First-principles data

the gas-phase dissociative ionization e⁻ + SbMe2(OiPr) → SbMe2 + OiPr⁺ (rearranged) + 2 e⁻ was studied in B2GP-PLYP-D3(BJ)//ωB97X-D3(BJ) (remark: not checked against measurements), where its thermochemical threshold energy at 0 K equals 8.67 eV. Within r2SCAN-D4//ωB97X-D3(BJ), the gas-phase dissociative ionization e⁻ + Y(NH2)(OiPr)2 → Y(NH2)(OiPr)⁺ + OiPr + 2 e⁻ (remark: not checked against measurements) is found to have a thermochemical threshold energy at 0 K of 9.99 eV. Within B2GP-PLYP-D3(BJ)//ωB97X-D3(BJ), the gas-phase dissociative ionization e⁻ + Ti(NMe2)3(SMe) → Ti(NMe2)2(SMe)⁺ (rearranged) + NMe2 + 2 e⁻ (remark: not checked against measurements) is found to have a thermochemical threshold energy at 0 K of 9.44 eV. the gas-phase ion-pair formation e⁻ + Si(OMe)3(dmae) → Si(OMe)3⁻ + dmae⁺ (rearranged) + e⁻ (dmae: 2-dimethylaminoethoxo) was studied in ωB97M-V//ωB97X-D3(BJ) (remark: not checked against measurements), where its thermochemical threshold energy at 0 K equals 8.57 eV. Within ωB97M-V//ωB97X-D3(BJ), the gas-phase dissociative electron attachment e⁻ + MgCpCl → MgCl + Cp⁻ (remark: not checked against measurements) is found to have a thermochemical threshold energy at 0 K of 1.85 eV. Within PBE0-D3(BJ)//ωB97X-D3(BJ), electron-attachment-induced ligand dissociation of gaseous W(CO)₅(thf) into W(CO)₅⁻ and THF (thf: tetrahydrofuran) (remark: not checked against measurements) is found to have a thermochemical threshold energy at 0 K of -1.00 eV. Within PBE0-D3(BJ)//ωB97X-D3(BJ), the gas-phase dissociative electron attachment e⁻ + Se(tBu)2 → Se(tBu) + tBu⁻ (remark: not checked against measurements) is found to have a thermochemical threshold energy at 0 K of 2.48 eV. the gas-phase ion-pair formation e⁻ + Zn(NMe2)2 → Zn(NMe2)⁻ + NMe2⁺ (rearranged) + e⁻ was studied in PBE0-D3(BJ)//ωB97X-D3(BJ) (remark: not checked against measurements), where its thermochemical threshold energy at 0 K equals 7.35 eV. the gas-phase dissociative ionization e⁻ + Cr(CO)5(NH3) → Cr(CO)5 + NH3⁺ + 2 e⁻ was studied in ωB97M-V//ωB97X-D3(BJ) (remark: not checked against measurements), where its thermochemical threshold energy at 0 K equals 11.26 eV. the gas-phase dissociative ionization e⁻ + YCl3(NCMe) → YCl3⁺ + MeCN + 2 e⁻ (NCMe: acetonitrile) was studied in CCSD(T)//ωB97X-D3(BJ) (remark: not checked against measurements), where its thermochemical threshold energy at 0 K equals 12.09 eV. Within B2GP-PLYP-D3(BJ)//ωB97X-D3(BJ), the gas-phase dissociative ionization e⁻ + As(SMe)3 → As(SMe)2 + SMe⁺ (rearranged) + 2 e⁻ (remark: not checked against measurements) is found to have a thermochemical threshold energy at 0 K of 10.36 eV. Within PBE0-D3(BJ)//ωB97X-D3(BJ), the gas-phase dissociative electron attachment e⁻ + Mn(SiH3)(CO)4 → Mn(CO)4 + SiH3⁻ (remark: not checked against measurements; a ground state's spin is unsure) is found to have a thermochemical threshold energy at 0 K of 1.10 eV. gas-phase electron-attachment dissociation of SnH₃[N(SiMe3)2] into SnH₃ + [N(SiMe3)2]⁻ (hmds: bis(trimethylsilyl)amido) was studied in PBE0-D3(BJ)//ωB97X-D3(BJ) (remark: not checked against measurements), where its thermochemical threshold energy at 0 K equals 0.84 eV. the gas-phase dissociative electron attachment e⁻ + Nb(O)Et3 → Nb(O)Et2⁻ (rearranged) + C2H5 was studied in ωB97M-V//ωB97X-D3(BJ) (remark: not checked against measurements; a ground state's spin is unsure), where its thermochemical threshold energy at 0 K equals 1.94 eV. the gas-phase dissociative electron attachment e⁻ + Nb(iPr)Cl4 → Nb(iPr)Cl3 + Cl⁻ was studied in B2GP-PLYP-D3(BJ)//ωB97X-D3(BJ) (remark: not checked against measurements), where its thermochemical threshold energy at 0 K equals -0.25 eV. the gas-phase dissociative ionization e⁻ + RuH(iPr-amd)(CO)2 → RuH(iPr-amd)(CO)⁺ + CO + 2 e⁻ (iPr-amd: N,N'-diisopropylacetamidinato) was studied in B2GP-PLYP-D3(BJ)//ωB97X-D3(BJ) (remark: not checked against measurements), where its thermochemical threshold energy at 0 K equals 9.02 eV.